With r2SCAN, we obtain for ZrCo3As2 (C2/m) a ΔEf of -0.46 eV atom⁻¹.
Calculations on C24H30Dy2O18P6 (P-1) with r2SCAN+rVV10 yield a ΔEf of -0.94 eV atom⁻¹.
Calculations on Na2MnRuO6 (P2_1/c) with r2SCAN+U yield a ΔEf of -1.55 eV atom⁻¹.
Calculations on ScSeCl (P4_2/mmc) with r2SCAN+rVV10 yield a ΔEf of -2.19 eV atom⁻¹.
Calculations on TiNiRhIn (I-4m2) with r2SCAN yield a ΔEf of -0.52 eV atom⁻¹.
Calculations on Ta4Nb3W (P4/mmm) with r2SCAN yield a ΔEf of -0.02 eV atom⁻¹.
With r2SCAN, we obtain for CaYNi4In2 (Pmm2) a ΔEf of -0.37 eV atom⁻¹.
Calculations on Y3Ni2Ge4 (C2/m) with r2SCAN yield a ΔEf of -0.83 eV atom⁻¹.
With r2SCAN+rVV10, we obtain for Na3ScPu2Te6 (C2/m) a ΔEf of -1.37 eV atom⁻¹.
Calculations on TbScGe2O7 (C2) with r2SCAN yield a ΔEf of -2.81 eV atom⁻¹.
With r2SCAN+rVV10, we obtain for Hf4AsTe5 (C2/m) a ΔEf of -0.96 eV atom⁻¹.
With r2SCAN+rVV10, we obtain for NaInSnBr4 (P21/m) a ΔEf of -0.97 eV atom⁻¹.
Calculations on FrNaPo (P4/nmm) with r2SCAN+rVV10 yield a ΔEf of -1.06 eV atom⁻¹.
Calculations on Y2Ni9Ga (Cmmm) with r2SCAN yield a ΔEf of -0.38 eV atom⁻¹.
With r2SCAN+rVV10, we obtain for AgPuTe2 (P-421m) a ΔEf of -0.90 eV atom⁻¹.
With r2SCAN, we obtain for Cs3Pt2O4 (Cmcm) a ΔEf of -1.19 eV atom⁻¹.
With r2SCAN, we obtain for Sr5SiO4Br6 (C2/c) a ΔEf of -2.81 eV atom⁻¹.
Calculations on InCrSe2 (R-3m) with r2SCAN yield a ΔEf of -0.58 eV atom⁻¹.
With r2SCAN, we obtain for ThCo3 (R-3m) a ΔEf of -0.04 eV atom⁻¹.
With r2SCAN+rVV10, we obtain for NH4BH4 (Pma2) a ΔEf of -0.22 eV atom⁻¹.
Calculations on C10H8Hg2N6S4 (C2/c) with r2SCAN+rVV10 yield a ΔEf of 0.10 eV atom⁻¹.
Calculations on BaY4Si3O13 (P6_3) with r2SCAN yield a ΔEf of -3.54 eV atom⁻¹.
Calculations on RbTlRhF6 (P312) with r2SCAN yield a ΔEf of -2.14 eV atom⁻¹.
Calculations on Sr2GeSbTe5 (Cmc2_1) with r2SCAN+rVV10 yield a ΔEf of -0.91 eV atom⁻¹.
With r2SCAN, we obtain for Ti2VPt5 (Ibam) a ΔEf of -0.88 eV atom⁻¹.
Calculations on Sr2YPd4Ge3 (P-4m2) with r2SCAN yield a ΔEf of -0.78 eV atom⁻¹.
With r2SCAN, we obtain for Na3Ba7Pd2 (Cmmm) a ΔEf of -0.23 eV atom⁻¹.
Calculations on C16H28CoN2O8 (P-1) with r2SCAN+rVV10 yield a ΔEf of -0.36 eV atom⁻¹.
With r2SCAN, we obtain for Fe2GaAl (P4/mmm) a ΔEf of -0.18 eV atom⁻¹.
With r2SCAN, we obtain for Zr4VRu5 (P4/mmm) a ΔEf of -0.59 eV atom⁻¹.
With r2SCAN+rVV10, we obtain for Cs2Sc2ZrTe6 (C2/m) a ΔEf of -1.38 eV atom⁻¹.
With r2SCAN, we obtain for PdIn6Sn2 (Amm2) a ΔEf of -0.12 eV atom⁻¹.